Formula; Symmetry; Theory; Remark; Energy of mixing from CoNi3Ge2Si2 and CoPd3Ge2Si2 in the Pm structure [meV/atom]
monoclinic Pd2NiCoGe2Si2; #6; RPBE; doubtful: it includes the strain energy of another functional's geometry; 37.06